crystal & system & functional & remark & zirconium 3d5/2 core-electron binding energy shift (ΔCEBE) from the same level in the substrate [eV] \\
\hline
clean m-ZrO2(-111) & surface Zr atom (bonded to 5 O, and to F of the adsorbate; 1.0 Å below the adsorbate-free surface's top heavy atom) beside the adsorbed product of the step WF5* → WF4* + F* (earlier: WF6 dissociates at its bond to F), coverage = 0.75/nm2 & PBEsol ΔSCF on r2SCAN+rVV10 geometries & its lab check passed, but had no case like this; the product may have lower forms; less sure for a transition metal in a compound & 0.44 \\